Computed values

Crystal; Space group; Case; Theory; Result; expt.
karrooite (magnesium dititanate); Cmcm, no. 63; (001) plane strained biaxially by +1%; vdW-DF2; calculated lowest direct band-gap energy E_dir 2.739 eV; unstrained MgTi2O5 (pseudobrookite, Cmcm): band gap = 3.4 eV
orthorhombic Ge2N2O; Cmc2_1, no. 36; -; B3LYP; calculated Eg 4.42 eV; -
trigonal MoW3S4Se4; P3m1, no. 156; +2.4% axial strain along [1-100] at fixed cross-section; GFN1-xTB (tight binding); calculated Eg 1.38 eV; -
monoclinic In4BrSe2S; Cm, no. 8; -; GGA-PBE; "density 5.066 g/cm³; avg. NN distance rNN 2.792 angstrom; a 11.57 angstrom; lattice parameter b 6.960 angstrom; cell length c 8.263 angstrom; conventional unit-cell parameter β 134.1 deg"; -
Ga3P2As; P3m1; +3% shear strain between [11-20] and [0001]; LDA; "hole eff. mass (directional harmonic avg.) 0.162 m_e; strain energy per atom 2.692 meV per atom; shear stress σs 1.397 GPa"; -
wurtzite gallium(III) nitride; P6_3mc, no. 186; -; PBE0; calculated lowest direct band-gap energy E_dir 3.946 eV; band gap = 3.3 eV (298 K)
rhombohedral TiSi4C5; R3m, no. 160; 6 GPa; GFN1-xTB (tight binding); volume 10.9 Å3/atom; -
trigonal cadmium(II) oxide; P3_121, no. 152; using the HgO cell parameters; PBE+D3(BJ); "avg. NN distance rNN 2.330 angstrom; average Cd-site bond length (2 nearest neighbors) 2.330 angstrom"; -